At the HSE06 level, monoclinic Ti3O3N2 (Cm) shows a computed direct band gap of 2.97 eV and a computed SOC-corrected band gap of 2.84 eV.

According to r²SCAN with spin–orbit coupling, 2H-VSe2 has an anisotropy constant K of -0.91 MJ/m³ and a MCA energy of -0.35 meV per magnetic atom.

At the r2SCAN level, hexagonal Na6WP4 (P63mc) shows a principal component of the electric field gradient at the tungsten site of 0.98 ×10²¹ V/m² and an asymmetry parameter η of the W EFG tensor of 0.00.

According to r2SCAN, hexagonal YRu3Si2 (P6/mmm) has an interband part of Im ε(ω) at a photon energy of 0.5 eV of 59, an interband part of Im ε(ω) at a photon energy of 0.75 eV of 47, an interband part of Im ε(ω) at a photon energy of 1 eV of 43, an interband part of Im ε(ω) at a photon energy of 1.25 eV of 28, an interband part of Im ε(ω) at a photon energy of 1.5 eV of 18 and an interband part of Im ε(ω) at a photon energy of 2 eV of 9.4.

According to r²SCAN+U, triclinic Ag2CrF6 (P-1) has a C44 of 16.1 GPa, a C55 of 7.0 GPa, a C66 of 25.5 GPa, a C14 of -0.5 GPa, a C15 of 7.7 GPa and a C16 of -6.0 GPa.

At the r²SCAN+rVV10 level, monoclinic La6Sb3AsP2 (C2/m) shows a ρλ along the worst axis of 228 ×10⁻¹⁶ Ω m².

According to r2SCAN, CaPt2Al9 (I41/amd) has an E_f of -0.5 eV atom⁻¹.

At the r2SCAN level, tetragonal Na5TbW4O16 (I41/a) shows a conduction-band density-of-states effective mass of 4.3 m_e, a CB effective density of states at 300 K of 2.2e+20 cm^-3, a spacing of the two lowest CBs of 0.02 eV, a valence-band hole effective mass of 13 m_e, a DOS effective mass m*_DOS (holes) of 13 m_e and an effective density of states in the valence band at 300 K of 1.2e+21 cm^-3.

According to r2SCAN, cubic ErPt4In (F-43m) (remark: 4f levels left out) has a computed VBM–CBM gap of 0.0 eV.

At the r2SCAN level, PdCu5Au6 (Immm) shows a closest Cu–Au contact distance of 2.65 angstrom and a closest Pd–Au contact distance of 2.78 angstrom.

At the r2SCAN level, Zn6Ga12Sn (R-3m) shows an optical reflectivity R at 450 nm of 83 %, an optical reflectivity R at 550 nm of 84 %, an optical reflectivity R at 633 nm of 84 % and an optical reflectivity R at 650 nm of 84 %.

According to r²SCAN+U, trigonal K3SrNi2F9 (P-3m1) has a mean Bader effective charge QB of K of 0.90 e, a mean Bader effective charge QB of Sr of 1.69 e, a mean Bader effective charge QB of Ni of 1.49 e and a mean Bader effective charge QB of F of -0.82 e.

According to r2SCAN, wurtzite-stannite Ag2ZnGeS4 has a principal component of the electric field gradient at the germanium site of -1.18 ×10²¹ V/m², an asymmetry parameter η of the Ge EFG tensor of 0.99, a modulus of the germanium nuclear quadrupole coupling e²Qq/h of 5.59 MHz and a position of the highest-frequency peak in the germanium NQR spectrum of 0.852 MHz.

At the r2SCAN level, monoclinic LaNiZn11 (C2/m) shows an optical reflectivity R at 450 nm of 66 %, an optical reflectivity R at 550 nm of 66 %, an optical reflectivity R at 633 nm of 64 % and an optical reflectivity R at 650 nm of 63 %.

According to r²SCAN+rVV10, orthorhombic Sr3Sb4S9 (Pna21) has a C44 of 23.9 GPa, a C55 of 32.7 GPa and a C66 of 27.2 GPa.

According to r²SCAN+rVV10, orthorhombic C10H10AgF6N4PS (P21212) has a me* along a of 2.6 m_e, an effective electron mass in the c direction of 28 m_e and an electron effective mass along b of 32 m_e.

According to r2SCAN, Y5Pd2Au (I4/mcm) has a total DOS at the Fermi energy calculated with SOC of 0.84 per eV per atom.

At the r2SCAN level, tetragonal Pd2PtZn (P4/mmm) shows an optical reflectivity R at 450 nm of 61 %, an optical reflectivity R at 550 nm of 64 %, an optical reflectivity R at 633 nm of 65 % and an optical reflectivity R at 650 nm of 65 %.

At the r2SCAN level, Nd3NiGa10 (Pmmm) shows a 5d-projected electron count per Nd site in the occupied bands of 2.2, a barycentre of the filled part of the Nd 5d band referenced to the Fermi energy of -2.24 eV, a 3d-projected electron count per Ni site in the occupied bands of 8.9, a barycentre of the filled part of the Ni 3d band referenced to the Fermi energy of -2.33 eV, a 4s-projected electron count per Ga site in the occupied bands of 1.0 and a barycentre of the filled part of the Ga 4s band referenced to the Fermi energy of -7.09 eV.

According to HSE06, beta-BiF3 has a computed direct band gap of 6.93 eV, a computed SOC-corrected band gap of 5.68 eV and a computed lowest direct bandgap including spin-orbit interaction of 5.69 eV.

At the r²SCAN+U+rVV10 level, triclinic NaMo6Cl13 (P-1) shows a magnetization M of 0.0 Bohr magnetons per atom.

At the r2SCAN level, orthorhombic Fe3Co (Cmmm) shows a closest Fe–Co contact distance of 2.45 angstrom and a shortest Fe–Fe distance of 2.47 angstrom.

According to r2SCAN, rhombohedral Ir3Pt (R-3m) has a N_5d(EF) of Ir in states/(eV·Ir atom) of 0.97 and a N_5d(EF) of Pt in states/(eV·Pt atom) of 1.02.

According to r²SCAN+rVV10, Ba2InGeSe5 (Cmc21) has a modulus of the germanium nuclear quadrupole coupling e²Qq/h of 43.1 MHz and a position of the highest-frequency peak in the germanium NQR spectrum of 7.18 MHz.